DFT results

Si(100)-(2×1) surface with one NH$_{2}$ and one H per dimer and all NH$_{2}$ groups aligned on one side of the row, reaction Si-H* + MoOCl4 → Si-MoOCl3* + HCl, 1.18 nm² cell, gas at 10 Pa
functional: transition-state theory on HSE06-D3(BJ)//r²SCAN+rVV10
remark: r2SCAN+rVV10 missed its lab check on sticking probabilities; an electron probably moves on adsorption; with estimated vibrations
log10 of the net rate per site in s⁻¹, ignoring competing reactions (150 °C): 0.1
log10 of the net rate per site in s⁻¹, ignoring competing reactions (250 °C): 2.3
log10 of the net rate per site in s⁻¹, ignoring competing reactions (350 °C): 3.4
log10 of the net rate per site in s⁻¹, ignoring competing reactions (450 °C): 3.0